When Zr2InC MAX phase is calculated with phonons alone in r2SCAN, at 300 K, the electron MFP at 300 K (r²SCAN, incl. SOC correction if any) is 14.3 nm and the resistivity due to electron-phonon scattering at 300 K is 15.62 uOhm cm.
We ran DD-RSH-CAM with spin-orbit coupling on orthorhombic BaTiO3 and found that its calculated E_g^dir − E_g (DD-RSH-CAM) is 0.42 eV.